LDA gives Si-doped polar orthorhombic (Pca2_1) HfO₂ with Si on 3.12% of the cation sites and uncompensated vacancies on 3.12% of the O sites (stress-free, one quasi-random Hf31SiO62 cell, single domain, axis 1 the long one and 3 along the polarization as counted from fluorite) (remark: not checked against measurements) a piezoelectric constant e33 of -1.70 C/m², a piezoelectric constant e31 of -1.14 C/m², a piezoelectric constant e32 of -1.23 C/m², a piezoelectric constant e15 of -0.12 C/m² and a piezoelectric constant e24 of 0.79 C/m².

r2SCAN+rVV10 predicts that ZrO₂ (polar orthorhombic, Pca2_1) co-doped with Al on 12.5% and Ge on 6.25% of cation sites, with charge-compensating vacancies on 3.12% of the O sublattice (stress-free, one quasi-random Zr26Al4Ge2O62 cell, single domain, axis 1 the long one and 3 along the polarization as counted from fluorite) (remark: not checked against measurements; the polar phase is strongly distorted) has a piezoelectric constant e33 of -1.53 C/m², a piezoelectric constant e31 of -1.45 C/m², a piezoelectric constant e32 of -1.40 C/m², a piezoelectric constant e15 of 0.19 C/m² and a piezoelectric constant e24 of 0.77 C/m².

HSE06 predicts that wurtzite AlN with B on 8.33% of the cation sites, with the dopants filling adjacent basal planes in turn (stress-free, Al44B4N48 cell, single domain) (remark: not checked against measurements) has a piezoelectric constant e33 of 1.55 C/m², a piezoelectric constant e31 of -0.55 C/m², a piezoelectric constant e15 of -0.27 C/m² and a piezoelectric constant e31,f of a clamped film of -1.00 C/m².

PBEsol predicts that wurtzite AlN co-doped with 25% Mg and 25% Zr on the cation sublattice, with the dopants filling adjacent basal planes one after another (stress-free, Al24Mg12Zr12N48 cell, single domain) (remark: not checked against measurements) has a piezoelectric constant e33 of 1.62 C/m², a piezoelectric constant e31 of -0.53 C/m², a piezoelectric constant e15 of -0.46 C/m² and a piezoelectric constant e31,f of a clamped film of -1.40 C/m².

LDA gives wurtzite AlN with Ti on 2.08% of the cation sites and C on 2.08% of the anion sites (stress-free, one quasi-random Al47TiCN47 cell, single domain) (remark: not checked against measurements) a piezoelectric constant e33 of 1.68 C/m², a piezoelectric constant e31 of -0.66 C/m², a piezoelectric constant e15 of -0.34 C/m² and a piezoelectric constant e31,f of a clamped film of -1.19 C/m².

PBEsol predicts that wurtzite GaN with 50% Sc on the cation sublattice, the Sc atoms occupying only every other basal plane (stress-free, Ga24Sc24N48 cell, single domain) (remark: not checked against measurements) has a piezoelectric constant e33 of 1.65 C/m², a piezoelectric constant e31 of -0.40 C/m², a piezoelectric constant e15 of -0.30 C/m² and a piezoelectric constant e31,f of a clamped film of -1.42 C/m².

HSE06 gives Ca-Zr co-doped wurtzite GaN with 25% Ca and 25% Zr on the cation sites (stress-free, one quasi-random Ga24Ca12Zr12N48 cell, single domain) (remark: not checked against measurements) a piezoelectric constant e33 of 2.01 C/m², a piezoelectric constant e31 of -0.49 C/m², a piezoelectric constant e15 of -0.23 C/m² and a piezoelectric constant e31,f of a clamped film of -1.87 C/m².

r2SCAN+rVV10 gives Gd-doped wurtzite GaN with Gd on 16.7% of cation sites (stress-free, one quasi-random Ga40Gd8N48 cell, single domain) (remark: not checked against measurements) a piezoelectric constant e33 of 1.20 C/m², a piezoelectric constant e31 of -0.56 C/m², a piezoelectric constant e15 of -0.36 C/m² and a piezoelectric constant e31,f of a clamped film of -1.03 C/m².